{"formula": "A15 Mo₃Ir", "xc": "r2SCAN", "enthalpy of formation [eV/atom]": -0.10}
{"formula": "Ce₂Ru₂Zn", "sg": "Immm, no. 71", "xc": "PBEsol", "remark": "without LO-TO splitting", "highest Γ-point phonon frequency [cm-1]": 235}
{"formula": "BaAg₂HfSe₂S₂", "sg": "C2, no. 5", "xc": "PET-OMat-S+D3(BJ) (machine-learned potential)", "speed of sound (shear waves, polycrystal) [km s⁻¹]": 1.197, "Θ_D (elastic) [K]": 136.1}
{"formula": "Sn₆SiO₈", "sg": "F4̄3m, no. 216", "xc": "MACE-MPA-0 (machine-learned potential)", "polycrystalline longitudinal sound velocity [km s⁻¹]": 2.808, "speed of sound (shear waves, polycrystal) [km s⁻¹]": 1.477, "Θ_D (elastic) [K]": 184.2}